Calculated properties

When brittle cleavage parallel to the (310) crystallographic plane of cubic Si (space group Fd-3m, No. 227) (faces terminated by complementary parts of a single atomic layer) is calculated with r²SCAN (remark: this cut was chosen for its relaxed work, and a flat one may break fewer bonds; on a k-mesh that may miss the band edges), the calculated bandgap at a rigid opening displacement of 0.15 Å is 0.78 eV, the calculated bandgap at a rigid opening displacement of 0.3 Å is 0.67 eV, the calculated bandgap at a rigid opening displacement of 0.45 Å is 0.48 eV, the calculated bandgap at a rigid opening displacement of 0.6 Å is 0.25 eV, the calculated bandgap at a rigid opening displacement of 0.76 Å is 0.00 eV and the calculated bandgap at a rigid opening displacement of 0.8 Å is 0.00 eV.
When ZnO (space group P63mc) (wurtzite structure, under a constant hydrostatic tension of 2 GPa, in tension along [0001], other stresses relaxed, stress and strain counted from the hydrostatic state) is calculated with HSE06 on r2SCAN geometries (remark: on a coarse k-mesh that may miss the band edges), the band gap at the r2SCAN maximum stress is 1.74 eV.
We ran HSE06 on r2SCAN geometries on CdTe (space group F-43m) (in shear on (001) along [100], other stresses relaxed) (remark: on a coarse k-mesh that may miss the band edges) and found that its band gap at the r2SCAN maximum stress is 0.34 eV.
We ran r²SCAN on cubic SiC (space group F-43m, No. 216) (compressive loading in the [100] direction, uniaxial stress state) (remark: on a k-mesh that may miss the band edges) and found that its calculated band gap at 0% compressive strain is 1.72 eV, its calculated band gap at 0.8% compressive strain is 1.61 eV, its calculated band gap at 2% compressive strain is 1.44 eV, its calculated band gap at 4% compressive strain is 1.17 eV, its calculated band gap at 6% compressive strain is 0.90 eV and its calculated band gap at 8% compressive strain is 0.65 eV.
We ran r²SCAN on cubic ScN (scandium nitride) (space group Fm-3m, No. 225) ([100] tensile deformation with full transverse and shear relaxation) (remark: on a k-mesh that may miss the band edges) and found that its calculated Eg at 0% strain in tension is 0.33 eV, its calculated Eg at 1% strain in tension is 0.32 eV and its calculated Eg at 2.5% strain in tension is 0.31 eV.
We ran r²SCAN on BaTiO3 (space group P4mm) (tetragonal perovskite structure, in shear on (010) along [101], other stresses relaxed) (remark: in r2SCAN the structure is unstable, or nearly so, even before it's strained; the structure may change to another form before the highest stress; on a k-mesh that may miss the band edges; past the peak, where the crystal may have given way) and found that its calculated Eg at 36.8% strain in shear is 3.13 eV.
When cubic BP (space group F-43m, No. 216) (sheared along [-1-12] on (111), cell otherwise free to relax) is calculated with HSE06 on r2SCAN geometries (remark: on a coarse k-mesh that may miss the band edges), the band gap at the r2SCAN maximum stress is 0.00 eV.
When hexagonal MoS2 (molybdenum sulfide) (space group P63/mmc, No. 194) (2H, (10-10)[-12-10] shear, all other stress components relaxed) is calculated with HSE06 on r2SCAN+rVV10 geometries (remark: past the first instability in r2SCAN+rVV10; on a coarse k-mesh that may miss the band edges), the Eg at the r2SCAN+rVV10 peak stress is 1.15 eV.
We ran HSE06 on r2SCAN geometries on hexagonal InN (indium nitride) (space group P63mc, No. 186) (WZ, (0001)[2-1-10] shear loading, other σij = 0) (remark: on a coarse k-mesh that may miss the band edges) and found that its band gap at the r2SCAN maximum stress is 0.10 eV.
When brittle cleavage parallel to the (100) crystallographic plane of cubic Ge (space group Fd-3m, No. 227) (cleaved between atomic layers spaced 1.42 Å apart) is calculated with r²SCAN (remark: on a k-mesh that may miss the band edges), the calculated bandgap at a rigid opening displacement of 1.4 Å is 0.00 eV, the calculated bandgap at a rigid opening displacement of 1.9 Å is 0.00 eV, the calculated bandgap at a rigid opening displacement of 2.6 Å is 0.00 eV and the calculated bandgap at a rigid opening displacement of 3.6 Å is 0.00 eV.
We ran HSE06 on r2SCAN geometries on cubic BAs (space group F-43m, No. 216) (pulled along [111] under a steady isostatic pressure of 4 GPa, otherwise free to deform, stress and strain zeroed after pressurization) (remark: on a coarse k-mesh that may miss the band edges) and found that its band gap at the r2SCAN maximum stress is 0.96 eV.
When tetragonal TiO2 (titanium oxide) (space group I41/amd, No. 141) (anatase structure, uniaxial tension along [100], all other stress components relaxed) is calculated with HSE06 on r2SCAN geometries (remark: past the first instability in r2SCAN; on a coarse k-mesh that may miss the band edges), the band gap at the r2SCAN maximum stress is 3.85 eV.